* PaPuSe4 (P4/mmm): r2SCAN+rVV10 saturation magnetization 0.37 T, spin polarisation P(E$_F$) 100 %